[DFT-r2SCAN] MgAg4Al (Amm2): product of resistivity and electron mean free path along the least favourable axis = 10.7 ×10⁻¹⁶ Ω m²
[DFT-r2SCAN] Ni8PdPt6 (C2/m): product of resistivity and electron mean free path along the least favourable axis = 12.4 ×10⁻¹⁶ Ω m², transport spin polarization P_t = 52 %